DFT results

When a nearest-neighbor V_Al–Ge_Al pair in wurtzite aluminum nitride [P6_3mc, hexagonal] (charge 0, spin 1, about C1 symmetry, nucleus: Al with 4 N at 1.87 to 1.91 Å, 4.6 Å from the atom with the most spin) is calculated with HSE06, the ²⁷Al quadrupolar coupling constant is 4.89 MHz, the η_Q is 0.12, the N↑ − N↓ in the atom's Voronoi cell is 0.000 electrons, the s-orbital spin population in the atom's PAW sphere is -0.003 electrons, the p-projected spin magnetization within the atom's PAW sphere is -0.005 electrons and the N_d↑ − N_d↓ in the atom's PAW sphere is 0.004 electrons.
We ran PBEsol on HSE06 geometries on La on Al's site next to interstitial Cu in α-Al2O3 [R-3c] (charge +3, spin 1, about C1 symmetry, nucleus: Al with 6 O at 1.80 to 1.98 Å and 1 Cu at 2.27 Å, 2.27 Å from the atom with the most spin) and found that its ²⁷Al quadrupolar coupling constant is -1.31 MHz and its N↑ − N↓ in the atom's Voronoi cell is -0.004 electrons.